| formula | symmetry | method | elongation of the crystal's equilibrium form | equilibrium crystal shape (ECS) flatness | area fraction of the dominant facet family in the Wulff shape [%] | Wulff-averaged surface energy [J/m²] | formation energy of a 5-nanometer particle [eV atom⁻¹] | equilibrium morphology sphericity |
|---|---|---|---|---|---|---|---|---|
| Ti9GeS16 | C2/m | r²SCAN | 1.17 | 5.01 | 71 | 0.16 | -1.433 | 0.57 |